crystal	space group	system	theory	electron affinity [eV]
(110)-oriented MgNi₂O₄ surface	#88	terminated by a half layer of Mg, with O beneath, from the bulk band edges	r2SCAN meta-GGA	4.9
(130)-oriented BaCoOS surface	#63	Co-terminated, with Ba beneath, from the bulk band edges	r2SCAN meta-GGA	2.3